Simulation summary

Crystal  Space group  Theory  ΔH_f [eV atom⁻¹]
(H₃O)H₂PO₃  P1, #1  r2SCAN+rVV10  -1.29
rubidium silver phosphide (Rb₂AgP)  Cmcm, #63  r2SCAN+rVV10  -0.41